DFT results

Q: What does LAK give for monoclinic AlInGaBSb2As2 (#6) (remark: doubtful: it includes the strain energy of another functional's geometry)?
A: The AlInGaBAs4–AlInGaBSb4 mixing energy (Pm endmembers as reference) is 33.27 meV atom⁻¹.